formula	symmetry	case	functional	phonon ⟨Γ/ω⟩ at 300 K (MLIP, BTE) [%]	relative weight of the Wigner coherence term in κ_lat at 300 K (BTE with an ML interatomic potential) [%]	4ph share of the total scattering rate of heat-carrying phonons at 300 K (phonon BTE with an ML potential) [%]	phonon mean free path at which the normalized cumulative κL reaches 0.5 (BTE with an MLFF, T = 300 K) [nm]
CoGa2S4	I-4	temperature: 300, grain: 50	Boltzmann equation in PET-OMat, on a structure that the potential relaxed and DFT didn't	0.80	0.56	6.5	132.1
chalcopyrite CdSnAs2	I-42d, #122	temperature: 300	Boltzmann equation in PET-MAD, on a structure that the potential relaxed and DFT didn't	1.46	1.31	16.5	293.3
Bi8Te3	R-3m, #166	temperature: 300	Boltzmann equation in PET-MAD, on a structure that the potential relaxed and DFT didn't	2.33	10.05	23.2	13.7
HgFe2O4	Fd-3m, #227	temperature: 300	Boltzmann equation in PET-OMat, on a structure that the potential relaxed and DFT didn't	3.38	12.92	8.5	6.2
Sc4Ga2O	I4/mmm, #139	temperature: 300	Boltzmann equation in PET-OMat, on a structure that the potential relaxed and DFT didn't	1.48	3.19	12.9	15.6
BaSr2Y2Cu2PtO10	Cm, #8	temperature: 300	Boltzmann equation in PET-OMat, on a structure that the potential relaxed and DFT didn't	5.16	33.82	10.5	3.5
AgIn2AsSe2	I-4m2	temperature: 300	Boltzmann equation in PET-MAD, on a structure that the potential relaxed and DFT didn't	4.21	6.98	33.8	10.1
MgAlCrO4 spinel	Imma, #74	temperature: 300	Boltzmann equation in PET-OMat, on a structure that the potential relaxed and DFT didn't	0.65	1.55	2.6	113.8